Simulation summary

With PET-MAD-S 1.6 (machine-learned potential), we obtain for Pb3S2Se (space group P21/m) a shear modulus (Hill average) of 25.46 GPa, a Young's modulus (Hill average) of 65.84 GPa, a Poisson's ratio (Hill average) of 0.293, a longitudinal speed of sound in a polycrystal of 3.371 km/s, a transverse speed of sound in a polycrystal of 1.825 km/s and an elastic Debye temperature of 200.4 K.